{"compound": "gas-phase dissociation Me-amd → CH3NC(CH3)NCH2 + H", "system": "parent molecule: the neutral radical of the N,N'-dimethylacetamidinato ligand", "method": "r2SCAN-D4//ωB97X-D3(BJ)", "remark": "not checked against measurements", "bond dissociation energy (BDE) at 0 K [eV]": 1.96}
{"compound": "non-crystalline HfO2 with 6.7 surface OH groups per square nanometer", "system": "reaction C4H4N* + H2O → pyrrole + OH* at a full inhibitor layer of pyrrole (bound by pyrrole + OH* → C4H4N* + H2O; 3.3 per nm²), A = 1.19 nm², P = 10 Pa", "method": "transition-state theory on ωB97M-V//r2SCAN+rVV10", "remark": "r2SCAN+rVV10 missed its lab check on layers' densities and losses; a higher saddle may lie on the way; one patch of a glass that a learned potential made; the loss may only thin the layer", "log10 of the net rate per site in s⁻¹ at 150 °C, ignoring competing reactions": 2.9, "log10 of the net rate per site in s⁻¹ at 250 °C, ignoring competing reactions": 2.8, "log10 of the net rate per site in s⁻¹ at 350 °C, ignoring competing reactions": 2.4, "log10 of the net rate per site in s⁻¹ at 450 °C, ignoring competing reactions": 2.1}
{"compound": "F_O in amorphous In-Zn oxide (In:Zn = 5:1)", "system": "E_F = E_C, relative to ½F2 and ½O2, O site with In neighbors at 2.08, 2.17, 2.28 and 2.29 Å in the pristine host", "method": "HISS", "remark": "a learned potential made the glass; not checked against measurements; one site in one model; in a larger cell the conduction band may take its electrons", "formation energy of the defect in the -1 charge state [eV]": 0.00}
{"compound": "H interstitial near the amorphous HfO2/amorphous InGaZnO4 interface", "system": "on the a-HfO2 side, 1.3 Å from interface 1, bonds: 1 O at charge +1, 2 Hf at charge -1, Fermi level at the valence band maximum of a-InGaZnO4, chemical potential from H2 molecules", "method": "HISS", "remark": "one site in one model; not checked against measurements", "formation energy, charge state +1 [eV]": -4.08}
{"compound": "L12 Al3Sc(111) / 6 atomic planes of rock-salt TiN(001) / L12 Al3Sc(111) junction", "system": "bottom/middle/top, coincidence cell of 3:10:3 surface cells, strained by ≤ 2.3%, parallel close-packed rows, top and bottom leads aligned", "method": "LAK + Landauer transport", "remark": "the same calculation in r2SCAN missed its lab check on sharp joins of pure metals; an idealized interface", "AR [fΩ m²]": 4.72, "mean reflection coefficient for electrons [%]": 71.9, "Landauer conductance per unit cross-sectional area [×10¹⁵ S/m²]": 0.1522}
{"compound": "Si + Sc system (two neutral atoms in free space)", "system": "lowest state identified, negative values mean the scandium end is negative", "method": "scalar-relativistic r2SCAN", "electric dipole moment μ(r = 0.15 Å) [D]": -0.83, "electric dipole moment μ(r = 0.2 Å) [D]": -0.12, "electric dipole moment μ(r = 0.25 Å) [D]": 0.34, "electric dipole moment μ(r = 0.3 Å) [D]": -0.12, "electric dipole moment μ(r = 0.35 Å) [D]": 3.70, "electric dipole moment μ(r = 0.4 Å) [D]": 3.84}
{"compound": "non-crystalline SiO2 with 4.1 surface OH groups per square nanometer", "system": "reaction O-H* + Hf(NMe2)4 → O-Hf(NMe2)3* + HNMe2 (Hf(NMe2)4 = tetrakis(dimethylamido)hafnium) at a full inhibitor layer of CF3COOH (bound by CF3COOH + OH* → C2O2F3* + H2O; 3.4 per nm²), 1.45 nm² supercell", "method": "r2SCAN+rVV10", "remark": "not checked against measurements; one patch of a glass that a learned potential made; the slab has a lower form", "ΔE_rxn (separated reactants → adsorbed products) [eV]": -0.94, "ΔE_rxn (separated reactants → separated products) [eV]": -0.60}
{"compound": "the gas-phase reaction GaMe2(dmae) → GaMe2 + dmae", "system": "dmae: 2-dimethylaminoethoxo", "method": "a collision-limit estimate on CCSD(T)//PBE0-D3(BJ)", "remark": "not checked against measurements", "maximum possible log10 k∞ at 200 °C, k∞ in s⁻¹": -32.7, "maximum possible log10 k∞ at 300 °C, k∞ in s⁻¹": -23.4, "maximum possible log10 k∞ at 400 °C, k∞ in s⁻¹": -16.9}
{"compound": "reaction (EtCp)* → cyclo[C(CHCH3)CHCHCHCH]* + H* on Al/Ni-terminated NiAl(110)", "method": "r2SCAN+rVV10//rev-vdW-DF2", "remark": "not checked against measurements", "ΔE_rxn (species adsorbed separately) [eV]": 0.15}
{"compound": "cristobalite-like germanium diselenide", "space_group": "I-42d, tetragonal", "system": "N on the Se site", "method": "DD-RSH-CAM", "remark": "a charge may not be stable; a lower state may be missing; this method missed its lab check", "(2+/+) CTL above the VBM [eV]": 0.02, "(2+/+) CTL below the CBM [eV]": 2.87}
{"compound": "SF4 on hydroxylated α-Al2O3(0001) with 15.3 bridging OH per nm²", "system": "molecularly adsorbed at 0.73 per nm²", "method": "r2SCAN+rVV10", "q_ads (Bader, net) [e]": -0.13, "vacuum energy level shift on adsorption [eV]": 0.44}
{"compound": "native oxide of tungsten, modeled as amorphous WO3 with 4.1 OH per nm²", "system": "reaction O-H* + HfCl4 → O-HfCl3* + HCl at a full inhibitor layer of (dimethylamino)trimethylsilane (bound by SiMe3(NMe2) + H* → SiC3H9* + C2H7N; 2.7 per nm²), less one molecule per cell,, 1.46 nm² supercell", "method": "optB88-vdW//r2SCAN+rVV10", "remark": "not checked against measurements; from a constrained structure, not a true saddle; one patch of a glass that a learned potential made", "apparent barrier (transition state vs. separated reactants) [eV]": 0.51, "E_TS − E_IS, with the adsorbed state as initial state (IS) [eV]": 1.72, "TS energy on the inhibited surface relative to that on the uninhibited surface, each at its best site [eV]": 1.29}
{"compound": "bare (0001)-oriented Ru relative to (0001)-oriented β-Si3N4 with surface group densities of 6.0 nm⁻² for OH and 6.0 nm⁻² for NH", "system": "initial uptake of tricarbonyl(trimethylenemethane)ruthenium after the inhibitor aniline (100 Pa; a full layer wherever it stays), under 10 Pa of precursor", "method": "transition-state theory on optB88-vdW//r2SCAN+rVV10 (no better than guessing on published processes)", "remark": "r2SCAN+rVV10 missed its lab check on sticking probabilities; first steps on ideal surfaces, not a film's selectivity; the limits are for a further step that takes 1 s or no time; the slab has a lower form; this approach missed its lab check on selectivity; uptake on Ru(0001) may be too high; uptake on hydroxylated Si3N4 may be too low", "lower limit of log10(uptake rate on Ru(0001) / uptake rate on hydroxylated Si3N4) at 250 °C": 11.2, "lower limit of log10(uptake rate on Ru(0001) / uptake rate on hydroxylated Si3N4) at 350 °C": 10.2, "upper limit of log10(uptake rate on Ru(0001) / uptake rate on hydroxylated Si3N4) at 250 °C": 12.5, "upper limit of log10(uptake rate on Ru(0001) / uptake rate on hydroxylated Si3N4) at 350 °C": 12.3}
{"compound": "h-boron nitride", "system": "C at an interstitial site", "method": "DD-RSH-CAM", "remark": "a lower state may be missing; this method missed its lab check", "(−/2−) CTL above the VBM [eV]": 4.67, "(−/2−) CTL below the CBM [eV]": 2.06}
{"compound": "the gas-phase dissociative ionization e⁻ + CO2 → CO⁺ + O + 2 e⁻", "method": "PBE0-D3(BJ)//ωB97X-D3(BJ)", "remark": "not checked against measurements", "thermodynamic energy threshold E_thr at 0 K [eV]": 19.69}
{"compound": "S at the Rh(111)/N-terminated wurtzite AlN(000-1) coincidence interface", "system": "1 solute per 0.75 nm², 4:3 surface unit cell match, twist angle 30°, AlN strain -0.1% and -0.1%", "method": "DFT (r2SCAN)", "remark": "not checked against measurements; an idealized interface, with no sites tried inside the AlN", "surface segregation energy, substitutional solute in bulk Rh to the Rh fracture surface, negative if bound [eV]": -3.51}
{"compound": "gaseous RhCp(cod)", "system": "name: (1,5-cyclooctadiene)(cyclopentadienyl)rhodium", "method": "ωB97X-D3(BJ)", "shortest centre–ligand Rh–C bond distance [angstrom]": 2.091, "maximum centre-to-ligand Rh–C distance [angstrom]": 2.289, "Cp-Rh-cod angle [degrees]": 179}
{"compound": "amorphous InGaZnO4", "system": "In atom (neighbours O at 2.07, 2.08, 2.16, 2.21 and 2.29 Å; nearest metal Zn at 3.01 Å; 4.02 Å from the defect) at an O vacancy (charge +1; the missing O was bonded to 2 In and 2 Zn; nearest metals Zn at 1.9 Å, In at 2.1 Å, In at 2.4 Å, Ga at 3.0 Å and Zn at 3.4 Å)", "method": "HSE06 on r2SCAN geometries", "remark": "a learned potential made the glass; it may ionize in a larger cell; this form is never the stable one in HSE06", "s contribution to the local spin moment in the PAW sphere [electrons]": 0.005, "on-site p spin magnetisation within the PAW radius [electrons]": 0.000, "d contribution to the atomic spin moment inside the PAW sphere [electrons]": 0.000}
{"compound": "Mg on the Al site at the 180° domain boundary on the (10-10) plane in wurtzite AlN", "system": "IDB* zigzag inversion boundary, net charge -1 on the defect, defect density on the wall 1 per 93 Å²", "method": "PBEsol on r2SCAN+rVV10 geometries", "remark": "not checked against measurements; uncorrected for its images' field, which can attract the wall", "defect–domain-wall binding energy (positive = attractive) [eV]": 0.085, "energy difference between the two domains (absolute value) [eV]": 0.000}
{"compound": "N at the coincidence interface between Cu(111) and bcc Ta(110)", "system": "lowest-energy interstice, 1 solute/0.78 nm², 14:10 surface cells, 10.2° twist, 3.1% and -2.7% strain in Ta", "method": "DFT (r2SCAN)", "remark": "not checked against measurements; an idealized interface, with no sites tried inside the Ta", "solute trapping energy relative to an interstitial site in bulk Cu, negative if trapped [eV]": -4.50}
{"compound": "4H-SiC (P63mc) with a substitutional Te concentration of 1.0×10²¹/cm³ (2.08% of Si lattice sites)", "system": "periodic array of neutral dopants, site beside 4 C (hexagonal), at the undoped r2SCAN lattice, site symmetry 3m", "method": "DFT (r2SCAN)", "remark": "not checked against measurements; another form is close in energy, and other methods may prefer it", "interatomic distance from Te averaged over its first nearest neighbors (1NN) [angstrom]": 2.139, "min. NN distance of Te [angstrom]": 2.095, "longest Te nearest-neighbor bond length [angstrom]": 2.272, "off-site displacement of the tellurium atom [angstrom]": 0.36, "avg. NN bond length of the replaced host atom (undoped) [angstrom]": 1.888, "⟨Δa/a⟩ expected on full cell relaxation [%]": 0.377}
{"compound": "gas-phase electron-impact dissociative ionization Al(GeH3)Cl2 + e⁻ → Cl⁺ + Al(GeH3)Cl + 2e⁻", "method": "B2GP-PLYP-D3(BJ)//ωB97X-D3(BJ)", "remark": "not checked against measurements", "thermodynamic energy threshold E_thr at 0 K [eV]": 17.80}
{"compound": "homogeneous gas reaction in which WCl6 and Al(CH3)3 swap ligands to yield W(CH3)Cl5 and Al(CH3)2Cl", "method": "CCSD(T)//ωB97X-D3(BJ)", "remark": "not checked against measurements", "enthalpy of reaction at 298 K [kJ mol⁻¹]": -67.6}
{"compound": "fluorine-doped silicate glass (SiOF) with 7 at% F (Si36F8O68 supercell)", "system": "reaction Si-O + NH3 → Si-NH2 + H-O of one molecule with one Si-O bond, attack on the Si of one SiO4 unit, at a 1.63 Å bond selected for a low-lying TS and product, leaving O shared by 2 Si at an angle of 123°", "method": "r2SCAN+rVV10", "remark": "the glass is a bond-switching model; other bonds change too", "ΔE_ZPE (free gas + empty glass → pre-reactive complex) [eV]": 0.15}
{"compound": "the gas-phase reaction SiH3(NsBu2) → SiH(NsBu2) + H2", "method": "ωB97M(2)//PBE0-D3(BJ)", "remark": "the same calculation in ωB97M-V missed its lab check", "one-step enthalpy of the transition state relative to the reactants at 298 K [kJ mol⁻¹]": 255.0}
{"compound": "β-LiPb", "system": "(110)-oriented single crystal, current in the (110) plane at 90° to [001], completely diffuse boundary scattering at the surfaces", "method": "PBEsol + a Boltzmann size-effect model", "remark": "not checked against measurements; its bulk resistivity comes from a calculation that missed its lab check; the phonons aren't converged; the lattice has imaginary phonons at 295 K in one or more functionals", "line resistivity at 295 K (5 nm CD, aspect ratio 1) [μΩ-cm]": 32.6, "line resistivity at 295 K (10 nm CD, aspect ratio 1) [μΩ-cm]": 21.9, "line resistivity at 295 K (20 nm CD, aspect ratio 1) [μΩ-cm]": 16.9}
{"compound": "Ni", "space_group": "Fm-3m", "system": "N migration by the interstitial mechanism, ferromagnetic, at the highest saddle for diffusion in three dimensions, N next to 4 Ni", "method": "RPBE", "QTAIM atomic charge q(N) [e]": -0.92, "V_Bader(N) [Å³]": 7.8, "N magnetic moment [μ_B]": 0.01, "net magnetic moment change vs. the perfect lattice [μ_B]": -2.9}
{"compound": "Ta(CH3O)(NH3)*-to-Ta(CH3OH)(NH2)* step on an ε-TaN(10-11) slab terminated by N atoms", "method": "harmonic transition-state theory on rev-vdW-DF2", "remark": "this method missed its lab check on barriers", "200 °C forward rate constant, log10(k/s⁻¹)": 1.1, "300 °C forward rate constant, log10(k/s⁻¹)": 3.0, "400 °C forward rate constant, log10(k/s⁻¹)": 4.3, "common logarithm of the rate constant of the back reaction in s⁻¹ at 300 °C": 8.6}
{"compound": "gas-phase negative ion formation via e⁻ + SiHClBr → SiClBr⁻ + H", "method": "ωB97M-V//ωB97X-D3(BJ)", "remark": "not checked against measurements", "thermodynamic energy threshold E_thr at 0 K [eV]": 0.65}
{"compound": "β-Si3N4(0001) with 6.0 NH2 and 6.0 NH per nm²", "system": "reaction N-HfCl3* + N2H4 → N-HfCl2(NHNH2)* + HCl (co-reactant's ligand exchange; following N-H* + HfCl4 → N-HfCl3* + HCl; the grafted Hf is bonded to one N and three NH2 of the surface), 1.50 nm² cell", "method": "transition-state theory on HSE06-D3(BJ)//r2SCAN+rVV10", "remark": "r2SCAN+rVV10 missed its lab check on barriers; a higher saddle may lie on the way; the products lie above the transition state", "log10[k(300 °C)/s⁻¹], starting from an intermediate": 3.3, "log10[k(400 °C)/s⁻¹], starting from an intermediate": 4.7}
{"compound": "product complex of the gas-phase reaction Si(CH3)3(N(CH3)2) + HOSiH2OSiH2OH → Si(CH3)3(OSiH2OSiH2OH) + HN(CH3)2", "system": "singlet; path: proton relay through the neighboring OH; second reactant: a molecular model of a pair of neighbouring silanols; surface modeled: silica", "method": "PW6B95-D3(BJ)//ωB97X-D3(BJ)", "remark": "not checked against measurements", "enthalpy relative to the separated reactants at 298 K [kJ mol⁻¹]": -128.0}
{"compound": "clean Mo(110) single-crystal surface", "system": "ordered monolayer of the carboxylic acid C5H10O2 (R-COOH → RCOO* + ½ H2, R = butyl)", "method": "r2SCAN+rVV10 on rev-vdW-DF2 geometries", "remark": "this kind of calculation missed its lab check; at one density or more, a carboxylate has bent over, and binds through its carbon too", "surface coverage that minimizes the energy per molecule (out of 3.58, 4.09 and 4.77) [molecules/nm²]": 3.58}